Formula & Functional & Remark & Energy of Ca in the substitutional position above its ground-state configuration there [eV] & Excess energy of the Ca_Rh–V_Rh defect complex over the most favorable Ca state there [eV] \\
\hline
bulk diffusion of Ca in Rh & r²SCAN & this method missed its lab check & 0.00 & 1.36 \\